Simulation summary

PBEsol gives the band of the O-C stretch of CH3 bonded to O (the lower in wavenumber of 2 such; one mode per cell) at the reacting site after the step O-Hf(OMe)3* + H2O → O-Hf(OH)(OMe)2* + MeOH (earlier: Hf(OMe)4 monomer binds at O-H and loses OMe as MeOH) on α-cristobalite SiO$_{2}$(101) with a single-silanol density of 4.9 nm⁻² (simulation cell of 1.6 nm²) (remark: the product may have lower forms) a mean length of the bonds involved in the stretch of 1.413 Å.
rev-vdW-DF2 predicts that the band of the Al-O stretch of OH bonded to two Al and Mo (mixed with the bend of OH bonded to two Al and Mo; antisymmetric Mo-O stretch of O bonded to two Al and Mo; one mode per cell) at the reacting site before the step O-H* + (O)2MoF4* → (O)3MoF3* + HF (earlier: MoF6 binds at O-H and loses F as HF, then the grafted group loses F as HF to another O-H) on hydroxylated α-Al$_{2}$O$_{3}$(0001) with a bridging OH density of 15.3 nm⁻² (simulation cell of 1.4 nm²) has a mean length of the bonds involved in the stretch of 1.847 Å.
PBEsol gives the band of the symmetric C-H stretch of CH2 bonded to C and N (mixed with the C-H stretch of CH3 bonded to N; one mode per cell) at the reacting site after the step N-Hf(NH2)(NEtMe)2* + NH3 → N-Hf(NH2)2(NEtMe)* + HNEtMe (earlier: Hf(NEtMe)4 binds at N-H and loses NEtMe as HNEtMe, then NH3 replaces the grafted group's NEtMe with NH2, releasing HNEtMe) on β-Si3N4(0001) with 6.0 NH2 and 6.0 NH per nm² (1.5 nm² cell) (remark: the product may have lower forms) a mean length of the bonds involved in the stretch of 1.118 Å.
r2SCAN+rVV10 gives the band of the C-H stretch of CH2 bonded to C and three Mo (the lower in wavenumber of 2 such; one mode per cell) at the reacting site after the step Et* → CH2=CH2* + H* (earlier: Et is adsorbed alone) on clean Mo(110) (simulation cell of 1.1 nm²) (remark: the product may have lower forms) a mean length of the bonds involved in the stretch of 1.144 Å and a Cartesian spring constant between the bonded atoms along the internuclear axis of 19.0 eV/Å².
r2SCAN+rVV10 predicts that the band of the C-C stretch of CH3 bonded to C (mixed with the rock of CH3 bonded to C; the higher in wavenumber of 2 such; one mode per cell) at the reacting site after the step Ge-H* + Hf(NEtMe)4 → Ge-Hf(NEtMe)3* + HNEtMe on Ge(100)-(2×1), with one H on each dimer atom (1.3 nm² cell) (remark: the product may have lower forms) has a mean length of the bonds involved in the stretch of 1.526 Å, a Cartesian spring constant between the bonded atoms along the internuclear axis of 17.5 eV/Å² and a share of the assigned vibration in the band of 29 %.
PBEsol gives the band of the Sn-H stretch of SnH3 bonded to Ge (one mode per cell) at the reacting site after the step SnH4(g) → SnH3* + H* (at neighbouring atoms of two dimers in one row (bare Ge and bare Ge)) on clean Si(001)-2×1 (2.4 nm² cell) (remark: the product may have lower forms) a mean length of the bonds involved in the stretch of 1.713 Å.
rev-vdW-DF2 gives the band of the Hf-O stretch of OH bonded to Hf (mixed with the torsion of OH bonded to Hf; one mode per cell) at the reacting site before the step OH* + MeSO3H → O3SMe* + H2O on hydroxylated monoclinic HfO2(-111), with 2.3 terminal OH and 2.3 bridging OH per nm² (1.3 nm² cell) a mean length of the bonds involved in the stretch of 2.050 Å.
rev-vdW-DF2 predicts that the band of the O-H stretch of hydrogen-bonded OH bonded to Hf and In (one mode per cell) at the reacting site before the step O-HfCl3* + H2O → O-HfCl2(OH)* + HCl (earlier: HfCl4 binds at O-H and loses Cl as HCl) on OH-terminated amorphous InGaZnO$_{4}$ (6.9 OH nm⁻²) (simulation cell of 1.2 nm²) (remark: one small patch, and a learned potential made the glass; other bonds also changed, which the equation doesn't show) has a mean length of the bonds involved in the stretch of 1.040 Å.